AgPS3 in C2/m, (010) surface, 6.7 Å film by DFT (PBEsol) => γ_surf 0.2 J/m²
B11 AgTi in No. 129, (100)-oriented surface, film thickness 7.2 Å by r2SCAN meta-GGA (remark: doubtful: it includes the strain energy of another functional's geometry) => γ_surf 1.8 J/m²
AlN2Sc in No. 123, (110)-oriented surface, film thickness 4.3 Å by SCAN (remark: doubtful: it includes the strain energy of another functional's geometry) => γ_surf 1.3 J/m²
HfO4Ti in No. 26, (110)-oriented surface, film thickness 3.6 Å by DFT (PBEsol) => γ_surf 0.5 J/m²
AlBrN2Sn in No. 119, (100)-oriented surface, film thickness 7.4 Å by r2SCAN meta-GGA (remark: doubtful: it includes the strain energy of another functional's geometry) => γ_surf 0.7 J/m²
Ni2Pd in No. 164, (11-20)-oriented surface, film thickness 6.6 Å by revPBE (remark: doubtful: it includes the strain energy of another functional's geometry) => γ_surf 1.6 J/m²
Al7Co in No. 12, (010)-oriented surface, film thickness 5.7 Å by PET-OMat-S (machine-learned potential) => γ_surf 1.1 J/m²
L12 MnPt3, (111)-oriented surface, film thickness 11.2 Å by optB86b-vdW (remark: doubtful: it includes the strain energy of another functional's geometry) => γ_surf 2.1 J/m²
AsGaInN in No. 160, (11-20)-oriented surface, film thickness 3.8 Å by DFT (PBE) => γ_surf 0.4 J/m²
Sr2PbO4-type Cd2O4Sn, (010)-oriented surface, film thickness 10.0 Å by PBE+D3(BJ) (remark: doubtful: it includes the strain energy of another functional's geometry) => γ_surf 1.2 J/m²
hcp Ru in P63/mmc, (0001) surface, 4.3 Å film by PBEsol+SOC (remark: doubtful: it includes the strain energy of another functional's geometry) => γ_surf 2.9 J/m²
wurtzite AlN in P63mc, (10-10) surface, 13.5 Å film by DFT (PBEsol) (remark: doubtful: it includes the strain energy of another functional's geometry) => γ_surf 2.3 J/m²